Simulation summary

Calculations on an In atom (with a share of the trapped electrons; neighbours O at 2.10, 2.14, 2.27, 2.28 and 2.35 Å; nearest metal Ga at 3.02 Å; 2.06 Å from the defect) at an O vacancy (charge 0; the missing O was bonded to 2 In and 1 Ga; nearest metals In at 1.7 Å, In at 2.1 Å, Ga at 2.4 Å, Ga at 3.1 Å and Ga at 3.4 Å) in non-crystalline InGaZnO4 formed by cooling at 270 kelvin per picosecond with HSE06 ΔSCF on r²SCAN geometries (remark: not checked against measurements; a learned potential made the glass; the structure isn't a minimum in HSE06) yield an In 3d core-level shift (CLS) from the mean In binding energy in the pristine film of -0.28 eV.